Calculated properties

Ag (Fm-3m) was studied in MACE-MPA-0 (machine-learned potential), where its polycrystalline P-wave velocity equals 3.437 km s⁻¹, its transverse sound velocity vt of the polycrystalline aggregate equals 1.624 km s⁻¹ and its Debye temperature derived from elastic moduli equals 207.6 K. In experiments on it, the longitudinal speed of sound is 3700 m/s (298 K, approximate typical value), the transverse speed of sound is 1.59 km/s (polycrystal, 293 K) and the Debye temperature is 215 K (representative value).
Within MACE-MPA-0 (machine-learned potential), full-Heusler NbFe2Al (Fm-3m) is found to have a polycrystalline P-wave velocity of 7.372 km s⁻¹, a transverse sound velocity vt of the polycrystalline aggregate of 4.160 km s⁻¹ and a Debye temperature derived from elastic moduli of 585.9 K.
rock-salt GeC (Fm-3m) was studied in CHGNet 0.3.0 (machine-learned potential), where its polycrystalline P-wave velocity equals 7.732 km s⁻¹, its transverse sound velocity vt of the polycrystalline aggregate equals 3.666 km s⁻¹ and its Debye temperature derived from elastic moduli equals 564.4 K.
ZrN (Fm3̄m) (lattice parameters set to TiN values) was studied in PET-OMAD-S (machine-learned potential), where its polycrystalline P-wave velocity equals 10.26 km s⁻¹, its transverse sound velocity vt of the polycrystalline aggregate equals 5.164 km s⁻¹ and its Debye temperature derived from elastic moduli equals 820.4 K. Experimentally, unstrained ZrN (B1, Fm-3m) has a Debye temperature of 515 K (calorimetric, computed per mole of metal atoms, not per mole of all atoms, low-temperature specific heat).
rock-salt SnTe (Fm-3m) was studied in LDA, where its polycrystalline P-wave velocity equals 3.738 km s⁻¹, its transverse sound velocity vt of the polycrystalline aggregate equals 2.200 km s⁻¹ and its Debye temperature derived from elastic moduli equals 233.4 K. Experiment gives it a longitudinal speed of sound of 3005 m/s, a transverse speed of sound of 1838 m/s, or 1.838 km/s and a Debye temperature of 175 K (cubic NaCl, calorimetric, three-dimensional Debye fit, 50 K to room temperature).
Within MACE-MPA-0 (machine-learned potential), SrB₆ (Pm3̄m) is found to have a polycrystalline P-wave velocity of 9.003 km s⁻¹, a transverse sound velocity vt of the polycrystalline aggregate of 5.119 km s⁻¹ and a Debye temperature derived from elastic moduli of 775.5 K. Measurements on it find a Debye temperature of 889 K.
Within GFN1-xTB (tight binding), In₂PAs (F4̄3m) is found to have a polycrystalline P-wave velocity of 4.079 km s⁻¹, a transverse sound velocity vt of the polycrystalline aggregate of 1.929 km s⁻¹ and a Debye temperature derived from elastic moduli of 214.8 K.
Within MACE-MPA-0 (machine-learned potential), AlCNi₃ (Pm3̄m) is found to have a polycrystalline P-wave velocity of 6.412 km s⁻¹, a transverse sound velocity vt of the polycrystalline aggregate of 3.171 km s⁻¹ and a Debye temperature derived from elastic moduli of 481.1 K.
Within MEAM (force field), alpha-Fe is found to have a polycrystalline P-wave velocity of 6.051 km s⁻¹, a transverse sound velocity vt of the polycrystalline aggregate of 3.316 km s⁻¹ and a Debye temperature derived from elastic moduli of 484.2 K. Experimentally, it has a longitudinal speed of sound of 5960 m/s, a transverse speed of sound of 3230 m/s, or 3.23 km/s (from measured elastic properties) and a Debye temperature of 453 K (calorimetric, fitted to heat capacity curve).